{"formula": "a-InGaZnO₄ cooled at a rate of 270 × 10¹² K/s", "case": "In atom (bonded to 5 O; to 6 O without the defect; 2.53 Å from the defect) at an O vacancy holding two H (charge 0; as two H on metals; the missing O was bonded to 2 In and 2 Ga; nearest metals Ga at 1.8 Å, In at 2.1 Å, Ga at 2.4 Å, In at 2.5 Å and In at 3.6 Å)", "xc": "LAK on r2SCAN geometries", "remark": "such values missed their lab check, which had only other elements; a learned potential made the glass", "C_Q (e²qQ/h) of ¹¹⁵In [MHz]": -165}